{"formula": "underdense amorphous InGaZnO4 of density 5.24 g/cm³", "case": "O atom (bonded to 2 Ga and 1 Zn; 3.85 Å from the defect) at interstitial H (charge +1; as a hydroxyl; nearest metals Ga at 2.4 Å, Ga at 2.5 Å, Zn at 2.9 Å, Zn at 3.1 Å and Ga at 3.2 Å)", "xc": "r²SCAN", "remark": "not checked against measurements; a learned potential made the glass; without the cell's charged background, about 0.2 eV higher per unit of positive charge; with the core hole its sign may differ", "O 1s binding energy shift without final-state effects, relative to the O average in the defect-free film [eV]": 0.20, "O 1s binding energy shift in the initial-state approximation, relative to the same atom without the defect [eV]": 0.17}
{"formula": "acetone adsorbed on amorphous SiO2 with 4.1 F per nm²", "case": "coverage 0.69 per nm², intact", "xc": "HSE06-D3//r²SCAN+rVV10", "remark": "not checked against measurements; one small patch, and a learned potential made the glass; the surface is metastable, as it has a lower form; at best metastable, as a reacted form is lower in r2SCAN+rVV10", "energy of adsorption, negative when adsorption is favorable [eV]": -0.63}
{"formula": "bixbyite In2O3", "sg": "Ia-3", "case": "Vac_{In}-mediated Si_{In} diffusion, path: the lowest for long-range travel, charge -2", "xc": "r²SCAN", "remark": "not checked against measurements", "diffusion barrier [eV]": 2.16}
{"formula": "bare Ru(0001)", "case": "Si atom (in C3H9Si; bonded to 3 C, and to Ru of the surface) of the adsorbed product of the step SiMe3(NMe2) → SiMe3* + NMe2*, coverage 0.99 per nm²", "xc": "r²SCAN ΔSCF on r²SCAN+rVV10 geometries", "remark": "not checked against measurements; the product may have lower forms", "core-level Si 2p3/2 binding-energy shift (relative to Si bonded to N and 3 C in gaseous SiMe3(NMe2), after adding the adsorbate-free surface's work function) [eV]": -1.77, "initial-state part of the Si 2p3/2 shift (relative to Si bonded to N and 3 C in gaseous SiMe3(NMe2), after adding the adsorbate-free surface's work function) [eV]": 0.90, "final-state (screening) part of the Si 2p3/2 shift (relative to Si bonded to N and 3 C in gaseous SiMe3(NMe2), after adding the adsorbate-free surface's work function) [eV]": -2.67}